At the PBEsol at r2SCAN's lattice level, a Si substitutional on Al adjacent to a missing Al atom in cubic AlAs (charge state 0, Cs symmetry) (remark: the ground state's spin is unsure) shows a mean distance from Si to 4 As neighbours (for the defect's Si, 64-site cell, one k-point) of 2.405 Å.

According to RPBE at r2SCAN's lattice, Si on In's site next to a vacancy of In in CuAu-I ordered InGaAs2 (P-4m2) (In and Ga in alternate (001) planes (the real alloy is mostly random), charge -1, Cs symmetry) has a mean distance from Si to 4 As neighbours (for the defect's Si, 64-site cell, one k-point) of 2.435 Å.